Crystal, Case, Functional, Remark, l = 0 component of the spin population in the atom's PAW augmentation sphere [electrons], p-orbital spin population in the atom's PAW sphere [electrons]
reduced-density amorphous InGaZnO₄ (ρ = 5.24 g cm⁻³), "O atom (neighbours Zn at 1.90 Å (which has 4 O), In at 2.03 Å (5 O), In at 2.12 Å (3 O); 3.9 Å from the defect) at an O vacancy holding one H (charge 0; as H on metal; the missing O was bonded to 2 Ga and 1 Zn; nearest metals Ga at 1.8 Å, Ga at 1.8 Å, In at 3.0 Å, Zn at 3.1 Å and Zn at 4.0 Å)", LAK on r2SCAN geometries, a learned potential made the glass; this form is never the stable one in HSE06, 0.006, 0.056